First-principles data

r2SCAN meta-GGA gives Zn3CdMgTe5 (11-20) in #160 (d_slab = 6.6 Å) a VBM depth below vacuum of 5.6 eV.
mBEEF predicts that neutral interstitial Li in Al4As3Sb in #156 (64-atom supercell) has a calculated widest gap in the density of states around EF of 1.054 eV and a calculated ε(lowest unoccupied) − ε(highest occupied) of 0.000 eV.
HSE06 hybrid DFT gives the (110) surface of BaGeAs2 in I-42d (15.8 Å film) a conduction band minimum below the vacuum level of 2.9 eV.
PBEsol+DMFT predicts that Ti-site Pt (12-fold site) in Ti5Se4 in #87 (1 out of 15) has a largest screened d-shell local moment in the paramagnetic phase of 0.239 μB and a largest instantaneous d-shell moment m_inst of 1.641 μB.
HSE06 hybrid DFT gives Mo4Sc3 in #139 a calculated band-gap energy of 0.0 eV.
r2SCAN meta-GGA gives a neutral Ru vacancy defect (site 3 of 3) in Ru3Ta in #12 (32-atom supercell) a DOS within ~0.4 eV of EF of 1.022 states/eV per atom.
r2SCAN meta-GGA gives RuBa2O2Se2 in #12 a heat of formation of -1.9 eV per atom.
HSE06 hybrid DFT predicts that C-site B in CoFeCaC2 in #119 (B doping level: 10%) has a DOS within ~0.4 eV of EF of 0.211 states/eV per atom.
DFT (PBEsol) predicts that PdTi5 (100) in #65 (d_slab = 6.6 Å) has a work function Φ of 4.3 eV.
HSE06 hybrid DFT gives a neutral Sb vacancy in Sr5Ge2Sb in Fmmm (32-atom cell) a DOS within ~0.4 eV of EF of 0.267 states/eV per atom.
HSE06 hybrid DFT predicts that a neutral Pd antisite on the Ag site in Ag2PdF6 in #162 (vs. pure elements, 27 atoms/cell) (remark: doubtful: it includes the strain energy of another functional's geometry) has an E_f of 0.8 eV.
HISS predicts that Zn5NiSc6 (010) in #65 (d_slab = 13.9 Å) has a DOS within ~0.2 eV of EF of 0.473 states/eV per atom.
SCAN+rVV10 predicts that BaSrPbS4 in P21/m has a calculated band-gap energy of 1.5 eV.
r2SCAN meta-GGA gives As-site P in ZnKAs in #187 (1 out of 12) a calculated widest gap in the density of states around EF of 0.768 eV and a calculated ε(lowest unoccupied) − ε(highest occupied) of 0.768 eV.
r2SCAN meta-GGA predicts that BiCuBa (110) in #109 (d_slab = 8.3 Å) has an average nearest-neighbor distance ⟨dNN⟩ of 2.871 angstrom, a distance between the top and bottom atomic planes of the slab of 7.064 angstrom and a minimum interatomic distance of 2.586 angstrom.
HSE06+D3(BJ) predicts that a neutral Se vacancy defect (site 1 of 3) in Nb2PtSe6 in #12 (vs. pure elements, 27 atoms/cell) (remark: doubtful: it includes the strain energy of another functional's geometry) has an E_f of 3.5 eV.
r2SCAN meta-GGA predicts that CaSb in #160 has a heat of formation of -1.0 eV per atom.
r2SCAN meta-GGA gives the (11-20) surface of Ba2AuN in R3m (7.9 Å film) a surface energy σ of 0.4 J/m^2.
MACE-MPA-0 (machine-learned potential) gives Cu5Ni2 in #71 an atomic volume of 12 Å^3/atom.
r2SCAN+D3(BJ) gives BaCaAu2Sb2 in P-3m1 a calculated ε(lowest unoccupied) − ε(highest occupied) of 0.000 eV.
DFT (PBEsol) predicts that Sn3YLa4 in #140 has a DOS within ~0.4 eV of EF of 1.057 states/eV per atom, a GH of 25.02 GPa, a Hill Young's modulus EH of 65.25 GPa, a stiffness matrix element C11 of 112.1 GPa, a stiffness matrix element C12 of 39.02 GPa and a stiffness matrix element C13 of 31.79 GPa.
SOGGA gives Zn-site Cd in ilmenite-type ZnGeO3 (1 out of 8) (remark: doubtful: it includes the strain energy of another functional's geometry) an energy of substitution of 1.0 eV.
r2SCAN meta-GGA predicts that Pd2NiSe4 in Imma has a cell parameter a of 7.203 angstrom, a b lattice parameter of 7.418 angstrom and a unit cell dimension c of 10.38 angstrom.
HISS gives Ga2Pd6Sc (110) in #12 (d_slab = 7.7 Å) (remark: doubtful: it includes the strain energy of another functional's geometry) a surface energy σ of 1.4 J/m^2.
DFT (PBEsol) predicts that a film with its surfaces parallel to the (100) planes of Mo4W5 (thickness of about 9 Å, with substitution of the outermost W by Ta) (remark: doubtful) has a DOS within ~0.2 eV of EF of 0.859 states/eV per atom.
DFT (PBEsol) gives a neutral Hf vacancy defect in TiZrHf2N2 in #38 (24-atom supercell) a DOS within ~0.4 eV of EF of 0.593 states/eV per atom.
r2SCAN+SOC predicts that BaAg2Sb2 in Cmme has a DOS within ~0.4 eV of EF of 0.303 states/eV per atom.
r2SCAN meta-GGA gives the (110) surface of Ta2WMn in Fm-3m (11.1 Å film) a net magnetization of 0.4 Bohr magnetons per atom.
HSE06 hybrid DFT gives a neutral Zn-on-Mg antisite (site 1 of 2) in MgZnSiO4 in C2/m (28-atom cell, from the pure elements) (remark: doubtful: it includes the strain energy of another functional's geometry) an E_f of 2.9 eV.
DFT-LDA predicts that WVGeSi3 (110) in #99 (d_slab = 4.5 Å) (remark: doubtful: it includes the strain energy of another functional's geometry) has a surface energy σ of 2.2 J/m^2.
r2SCAN meta-GGA predicts that N-site C (site 4 of 4) in SnMg2SiN4 in #4 (1 out of 16) has an energy of substitution of 3.6 eV.
r2SCAN+SOC predicts that Ti-site Pd in B11 AuTi in #129 (1 out of 16) has a DOS within ~0.4 eV of EF of 0.651 states/eV per atom.